In$_4$GaAlP$_6$ (Pm, no. 6), -3% uniaxial strain along [100]
functional: DFT-PBE
lattice constant a: 6.900 Å
lattice constant b: 4.147 Å
lattice constant c: 10.11 Å
density: 4.261 g/cm³
mean distance to the nearest neighbour: 2.455 Å
shortest distance from P to its first shell of neighbours: 2.386 Å

Li$_4$Cl$_3$Br (Cmmm, no. 65), -1% uniaxial strain along [100]
functional: DFT-PBE
lattice constant a: 7.338 Å
lattice constant b: 10.52 Å
lattice constant c: 3.711 Å
density: 2.482 g/cm³
mean distance to the nearest neighbour: 2.592 Å
shortest distance from Cl to its first shell of neighbours: 2.562 Å

TiNbN$_2$ (C2/m, no. 12)
functional: DFT (LDA)
lattice constant a: 15.65 Å
lattice constant b: 3.011 Å
lattice constant c: 5.249 Å
density: 7.203 g/cm³
mean distance to the nearest neighbour: 2.115 Å
β of the conventional cell: 109.3 °

AlB$_3$N$_2$P$_2$ (P3m1, no. 156), at 1.5 GPa
functional: PBE+D3(BJ)
lattice constant a: 2.694 Å
lattice constant c: 12.19 Å
density: 3.238 g/cm³
mean distance to the nearest neighbour: 1.729 Å
shortest distance from B to its first shell of neighbours: 1.544 Å
longest distance from B to its first shell of neighbours: 1.636 Å